At the ωB97M-V/SMD//B3LYP-D4 level, neutral Si–O bond hydrolysis in SiF$_3$–OSiH$_3$ (SiO$_2$ cluster model) in water (2 further explicit waters, in pure water, associative path) (remark: this method missed its lab check; no saddle was found, so a constrained structure stands in for it) shows an electronic energy of the first transition state relative to the separated reactants (Si-O forms) of -21.6 kJ/mol.

At the ωB97M-V/SMD//B3LYP-D4 level, the aqueous cleavage of the Ga-O bond of Ga(OH)2(H2O)-OGa(OH)2(H2O) (a cluster model of Ga2O3) by NH2OH (by its O) (3 further explicit waters, etchant at 1 mol/L, a path on which the metal first binds the new group) (remark: this method missed its lab check; includes the metal's uptake of water; the metal may hold too few waters; forms with a further bridge, which can be much lower, were left out) shows an electronic energy of the first transition state relative to the separated reactants (Ga-O forms and H transfer) of -63.0 kJ/mol, an electronic energy of the intermediate relative to the separated reactants (with the bond whole and a new group other than water on the metal) of -98.6 kJ/mol and an electronic energy of the second transition state relative to the separated reactants (Ga-O breaks) of -67.1 kJ/mol.

At the ωB97M-V/SMD//B3LYP-D4 level, the rupture of the Si–N linkage upon NH$_2$O⁻ attack on Si(NH$_2$)$_3$–N(SiH$_3$)$_2$ (a molecular model of silicon nitride) in aqueous media (3 further explicit waters, etchant at 1 mol/L, associative path) (remark: this method missed its lab check; no saddle was found, so a constrained structure stands in for it) shows an electronic energy of the first transition state relative to the separated reactants (Si-O forms) of -27.3 kJ/mol.

According to ωB97M-V/SMD//B3LYP-D4, the aqueous Si-N bond scission in Si(OSiH$_3$)(NH$_2$)$_2$-NHSiH$_3$, a silicon oxynitride cluster, by HF in the presence of H$_3$PO$_4$ (3 further explicit waters, etchant at 1 mol/L, its parts already together, associative path) (remark: this method missed its lab check) has an electronic energy of the first transition state relative to the separated reactants (Si-F forms) of -69.7 kJ/mol, an electronic energy of the first intermediate relative to the separated reactants (adduct) of -129.3 kJ/mol, an electronic energy of the second transition state relative to the separated reactants (H transfer) of -127.7 kJ/mol, an electronic energy of the second intermediate relative to the separated reactants (adduct) of -163.9 kJ/mol, an electronic energy of the third transition state relative to the separated reactants (Si-O forms) of -128.2 kJ/mol and an electronic energy of the third intermediate relative to the separated reactants (adduct) of -162.3 kJ/mol.